{"compound": "tetragonal Zn-Ag-Cu compound Zn3AgCu2", "space_group": "P4/mmm", "method": "PET-OMAD-S (machine-learned potential)", "G_VRH [GPa]": 29.55, "Hill-averaged Young's modulus [GPa]": 81.76, "single-crystal elastic constant C11 [GPa]": 137.4, "single-crystal elastic constant C12 [GPa]": 98.84, "single-crystal elastic constant C13 [GPa]": 115.0, "single-crystal elastic constant C33 [GPa]": 119.3}
{"compound": "tetragonal ZnAgNaSiTe4", "space_group": "I-4", "method": "DFT (PBEsol)", "G_VRH [GPa]": 3.93, "Hill-averaged Young's modulus [GPa]": 11.39, "single-crystal elastic constant C11 [GPa]": 53.84, "single-crystal elastic constant C12 [GPa]": 34.22, "single-crystal elastic constant C13 [GPa]": 32.24, "single-crystal elastic constant C33 [GPa]": 36.40}
{"compound": "trigonal CdGeTeO6", "space_group": "P312", "method": "SevenNet-l3i5 (machine-learned potential)", "G_VRH [GPa]": 46.57, "Hill-averaged Young's modulus [GPa]": 122.5, "single-crystal elastic constant C11 [GPa]": 243.6, "single-crystal elastic constant C12 [GPa]": 117.0, "single-crystal elastic constant C13 [GPa]": 57.78, "single-crystal elastic constant C33 [GPa]": 124.4}
{"compound": "hexagonal InMo4B2P", "space_group": "P-6m2", "method": "MACE-MPA-0 (machine-learned potential)", "G_VRH [GPa]": 88.50, "Hill-averaged Young's modulus [GPa]": 226.2, "single-crystal elastic constant C11 [GPa]": 295.1, "single-crystal elastic constant C12 [GPa]": 102.0, "single-crystal elastic constant C13 [GPa]": 115.1, "single-crystal elastic constant C33 [GPa]": 274.3}
{"compound": "orthorhombic Al2GaPAs2", "space_group": "Imm2", "method": "PET-OMAD-S (machine-learned potential)", "G_VRH [GPa]": 37.62, "Hill-averaged Young's modulus [GPa]": 95.88, "Hill-averaged Poisson ratio": 0.274, "calculated Vickers hardness (empirical relation) [GPa]": 5.680, "polycrystalline P-wave velocity [km s⁻¹]": 5.614, "transverse wave speed c_T in a polycrystalline solid [km s⁻¹]": 3.131}
{"compound": "MnFe", "space_group": "P-6m2", "method": "PET-OMAD-S (machine-learned potential)", "G_VRH [GPa]": 136.4, "Hill-averaged Young's modulus [GPa]": 351.8, "single-crystal elastic constant C11 [GPa]": 461.1, "single-crystal elastic constant C12 [GPa]": 219.5, "single-crystal elastic constant C13 [GPa]": 151.6, "single-crystal elastic constant C33 [GPa]": 541.6}
{"compound": "PbGeSi4", "space_group": "P3m1", "method": "PET-OMAD-S (machine-learned potential)", "G_VRH [GPa]": 32.13, "Hill-averaged Young's modulus [GPa]": 83.00, "single-crystal elastic constant C11 [GPa]": 114.4, "single-crystal elastic constant C12 [GPa]": 41.80, "single-crystal elastic constant C13 [GPa]": 39.02, "single-crystal elastic constant C33 [GPa]": 130.0}
{"compound": "trigonal Mg2CdP2 (magnesium cadmium phosphide)", "space_group": "P3m1", "method": "PET-OMat-S (machine-learned potential)", "G_VRH [GPa]": 21.55, "Hill-averaged Young's modulus [GPa]": 58.04, "single-crystal elastic constant C11 [GPa]": 107.0, "single-crystal elastic constant C12 [GPa]": 55.87, "single-crystal elastic constant C13 [GPa]": 35.82, "single-crystal elastic constant C33 [GPa]": 100.7}
{"compound": "rhombohedral Al7P5Sb2", "space_group": "R3m", "method": "PET-MAD-S 1.6 (machine-learned potential)", "G_VRH [GPa]": 37.59, "Hill-averaged Young's modulus [GPa]": 95.48, "single-crystal elastic constant C11 [GPa]": 121.0, "single-crystal elastic constant C12 [GPa]": 43.36, "single-crystal elastic constant C13 [GPa]": 37.61, "single-crystal elastic constant C33 [GPa]": 144.5}
{"compound": "tetragonal BaZnSi3 (barium zinc silicide)", "space_group": "I4mm", "method": "MACE-MPA-0 (machine-learned potential)", "G_VRH [GPa]": 23.30, "Hill-averaged Young's modulus [GPa]": 61.74, "single-crystal elastic constant C11 [GPa]": 83.67, "single-crystal elastic constant C12 [GPa]": 45.42, "single-crystal elastic constant C13 [GPa]": 43.35, "single-crystal elastic constant C33 [GPa]": 98.57}
{"compound": "chalcopyrite copper indium sulfide", "space_group": "I-42d", "method": "DFT (PBEsol)", "G_VRH [GPa]": 26.54, "Hill-averaged Young's modulus [GPa]": 71.29, "single-crystal elastic constant C11 [GPa]": 96.12, "single-crystal elastic constant C12 [GPa]": 64.67, "single-crystal elastic constant C13 [GPa]": 65.73, "single-crystal elastic constant C33 [GPa]": 97.11}
{"compound": "monoclinic Zn3PI3", "space_group": "Pm", "method": "PET-MAD-S 1.6+D3(BJ) (machine-learned potential)", "G_VRH [GPa]": 17.69, "Hill-averaged Young's modulus [GPa]": 44.69, "Hill-averaged Poisson ratio": 0.263, "polycrystalline P-wave velocity [km s⁻¹]": 3.324, "transverse wave speed c_T in a polycrystalline solid [km s⁻¹]": 1.885, "Debye temperature from elastic constants [K]": 203.2}
{"compound": "Ge3N2O3", "space_group": "Cmcm", "method": "Hartree-Fock+SOC", "remark": "doubtful: it relaxed to a cell whose proportions differ from the given one's by over 8%", "G_VRH [GPa]": 121.5, "Hill-averaged Young's modulus [GPa]": 309.6, "Hill-averaged Poisson ratio": 0.275, "polycrystalline P-wave velocity [km s⁻¹]": 8.233, "transverse wave speed c_T in a polycrystalline solid [km s⁻¹]": 4.589}
{"compound": "monoclinic Al3Ga4N5As2", "space_group": "Cm", "method": "PET-MAD-S 1.6 (machine-learned potential)", "G_VRH [GPa]": 76.48, "Hill-averaged Young's modulus [GPa]": 193.2, "highest Gamma-point phonon wavenumber of the calculated cell [cm^-1]": 739.8, "Hill-averaged Poisson ratio": 0.263, "polycrystalline P-wave velocity [km s⁻¹]": 6.853, "transverse wave speed c_T in a polycrystalline solid [km s⁻¹]": 3.888}
{"compound": "trigonal Ta2WMo2C5 (tantalum tungsten molybdenum carbide)", "space_group": "P3m1", "method": "DFT (PBEsol)", "G_VRH [GPa]": 212.4, "Hill-averaged Young's modulus [GPa]": 530.5, "single-crystal elastic constant C11 [GPa]": 603.5, "single-crystal elastic constant C12 [GPa]": 226.8, "single-crystal elastic constant C13 [GPa]": 165.3, "single-crystal elastic constant C33 [GPa]": 865.8}
{"compound": "Ta4C2SiGe", "space_group": "P-6m2", "method": "PET-OMat-S (machine-learned potential)", "G_VRH [GPa]": 111.0, "Hill-averaged Young's modulus [GPa]": 283.0, "single-crystal elastic constant C11 [GPa]": 307.7, "single-crystal elastic constant C12 [GPa]": 128.9, "single-crystal elastic constant C13 [GPa]": 165.4, "single-crystal elastic constant C33 [GPa]": 364.2}
{"compound": "tetragonal Ta-Rh compound Ta2Rh", "space_group": "I4/mcm", "method": "PET-OMat-S (machine-learned potential)", "G_VRH [GPa]": 55.47, "Hill-averaged Young's modulus [GPa]": 153.3, "single-crystal elastic constant C11 [GPa]": 299.9, "single-crystal elastic constant C12 [GPa]": 208.7, "single-crystal elastic constant C13 [GPa]": 146.6, "single-crystal elastic constant C33 [GPa]": 351.4}
{"compound": "Na3Sr3Zn3BiAs2", "space_group": "Imm2", "method": "DFT (PBEsol)", "G_VRH [GPa]": 18.35, "Hill-averaged Young's modulus [GPa]": 46.36, "highest Gamma-point phonon wavenumber of the calculated cell [cm^-1]": 188.7, "mixing enthalpy with respect to F-43m NaSrZnBi and F-43m NaSrZnAs [meV per atom]": -5.050, "Hill-averaged Poisson ratio": 0.263, "polycrystalline P-wave velocity [km s⁻¹]": 3.451}
{"compound": "Tl2MgSiS4", "space_group": "I-42m", "method": "PET-OMAD-S (machine-learned potential)", "G_VRH [GPa]": 11.71, "Hill-averaged Young's modulus [GPa]": 31.52, "single-crystal elastic constant C11 [GPa]": 52.81, "single-crystal elastic constant C12 [GPa]": 15.90, "single-crystal elastic constant C13 [GPa]": 21.50, "single-crystal elastic constant C33 [GPa]": 96.47}
{"compound": "tetragonal Nb-Ru-Rh-Al compound NbRuRhAl", "space_group": "P4mm", "method": "PET-MAD-S 1.6 (machine-learned potential)", "G_VRH [GPa]": 57.73, "Hill-averaged Young's modulus [GPa]": 157.6, "single-crystal elastic constant C11 [GPa]": 219.2, "single-crystal elastic constant C12 [GPa]": 162.7, "single-crystal elastic constant C13 [GPa]": 185.0, "single-crystal elastic constant C33 [GPa]": 284.6}
{"compound": "InPO4", "space_group": "F-43m", "method": "DFT-LDA", "G_VRH [GPa]": 11.68, "Hill-averaged Young's modulus [GPa]": 33.74, "single-crystal elastic constant C11 [GPa]": 109.2, "single-crystal elastic constant C12 [GPa]": 98.39, "single-crystal elastic constant C44 [GPa]": 19.46}
{"compound": "LiCaBN2", "space_group": "I-4m2", "method": "PET-MAD-S 1.6 (machine-learned potential)", "G_VRH [GPa]": 11.79, "Hill-averaged Young's modulus [GPa]": 33.30, "single-crystal elastic constant C11 [GPa]": 75.62, "single-crystal elastic constant C12 [GPa]": 61.13, "single-crystal elastic constant C13 [GPa]": 48.34, "single-crystal elastic constant C33 [GPa]": 105.1}
{"compound": "rhombohedral Ni-In-Sn compound Ni3InSn2", "space_group": "R32", "method": "SevenNet-l3i5 (machine-learned potential)", "G_VRH [GPa]": 23.79, "Hill-averaged Young's modulus [GPa]": 66.60, "highest Gamma-point phonon wavenumber of the calculated cell [cm^-1]": 241.6, "mixing enthalpy with respect to P63/mmc NiSn and P63/mmc NiIn [meV per atom]": -3.703, "Hill-averaged Poisson ratio": 0.400}
{"compound": "cubic Sc-Zr-Ru-Ir compound ScZrRuIr", "space_group": "F-43m", "method": "MACE-MPA-0 (machine-learned potential)", "G_VRH [GPa]": 75.10, "Hill-averaged Young's modulus [GPa]": 196.4, "single-crystal elastic constant C11 [GPa]": 278.9, "single-crystal elastic constant C12 [GPa]": 116.0, "single-crystal elastic constant C44 [GPa]": 71.14, "Hill-averaged Poisson ratio": 0.308}
{"compound": "AlNbO4", "space_group": "F-43m", "method": "PET-OMat-S (machine-learned potential)", "G_VRH [GPa]": 21.00, "Hill-averaged Young's modulus [GPa]": 58.51, "single-crystal elastic constant C11 [GPa]": 109.1, "single-crystal elastic constant C12 [GPa]": 82.52, "single-crystal elastic constant C44 [GPa]": 28.54, "Hill-averaged Poisson ratio": 0.393}
{"compound": "tetragonal Cu2ZnHfS4 (copper zinc hafnium sulfide)", "space_group": "I-42m", "method": "DFT (PBEsol)", "G_VRH [GPa]": 17.24, "Hill-averaged Young's modulus [GPa]": 48.46, "single-crystal elastic constant C11 [GPa]": 102.3, "single-crystal elastic constant C12 [GPa]": 85.47, "single-crystal elastic constant C13 [GPa]": 72.93}
{"compound": "monoclinic NaAsS2", "space_group": "Cc", "method": "DFT (PBEsol)", "G_VRH [GPa]": 9.94, "Hill-averaged Young's modulus [GPa]": 25.46, "Hill-averaged Poisson ratio": 0.280, "polycrystalline P-wave velocity [km s⁻¹]": 3.322, "transverse wave speed c_T in a polycrystalline solid [km s⁻¹]": 1.835, "Debye temperature from elastic constants [K]": 214.8}
{"compound": "tetragonal Ti-Pt-Pd compound TiPtPd2", "space_group": "P4/mmm", "method": "PET-OMAD-S (machine-learned potential)", "G_VRH [GPa]": 102.6, "Hill-averaged Young's modulus [GPa]": 263.3, "single-crystal elastic constant C11 [GPa]": 304.6, "single-crystal elastic constant C12 [GPa]": 157.6, "single-crystal elastic constant C13 [GPa]": 147.1, "single-crystal elastic constant C33 [GPa]": 306.5}
{"compound": "monoclinic Ba-Sr-Pd-Ag compound Ba3SrPd4Ag2", "space_group": "C2", "method": "PET-OMAD-S (machine-learned potential)", "G_VRH [GPa]": 20.55, "Hill-averaged Young's modulus [GPa]": 54.51, "highest Gamma-point phonon wavenumber of the calculated cell [cm^-1]": 156.6, "mixing enthalpy with respect to Immm Sr2Pd2Ag and Immm Ba2Pd2Ag [meV per atom]": 4.810, "Hill-averaged Poisson ratio": 0.327, "polycrystalline P-wave velocity [km s⁻¹]": 3.251}
{"compound": "tetragonal Ti-Nb-Co-Al compound TiNbCoAl5", "space_group": "P4/mmm", "method": "PET-OMat-S (machine-learned potential)", "G_VRH [GPa]": 62.60, "Hill-averaged Young's modulus [GPa]": 158.3, "single-crystal elastic constant C11 [GPa]": 164.5, "single-crystal elastic constant C12 [GPa]": 115.5, "single-crystal elastic constant C13 [GPa]": 62.04, "single-crystal elastic constant C33 [GPa]": 202.1}
{"compound": "tetragonal Ta4Cr3RuN4 (tantalum chromium ruthenium nitride)", "space_group": "I4mm", "method": "PET-OMat-S (machine-learned potential)", "G_VRH [GPa]": 137.3, "Hill-averaged Young's modulus [GPa]": 355.9, "highest Gamma-point phonon wavenumber of the calculated cell [cm^-1]": 570.6, "mixing enthalpy with respect to P4/nmm TaCrN and P4/nmm TaRuN [meV per atom]": 16.33, "Hill-averaged Poisson ratio": 0.296, "polycrystalline P-wave velocity [km s⁻¹]": 6.154}
{"compound": "trigonal LaYCu2Si2 (lanthanum yttrium copper silicide)", "space_group": "P-3m1", "method": "PET-MAD-S 1.6 (machine-learned potential)", "G_VRH [GPa]": 45.82, "Hill-averaged Young's modulus [GPa]": 115.9, "single-crystal elastic constant C11 [GPa]": 164.7, "single-crystal elastic constant C12 [GPa]": 53.09, "single-crystal elastic constant C13 [GPa]": 53.70, "single-crystal elastic constant C33 [GPa]": 105.4}